The point defect N_O in orthorhombic hafnia (space group Pca2_1, #29) (O site with 3 Hf ligands, mean bond length 2.10 Å, net spin moment 0 μB when the charge is +1 and 1 μB when it is 0) was studied in DFT-HSE06 (remark: a lower electronic state was found; such energies were too low in their lab check), where its vertical transition energy for radiative electron capture, initial charge state +1 equals 0.10 eV and its E_opt (vertical), hole photoionization to the valence band from charge +1 equals 5.99 eV.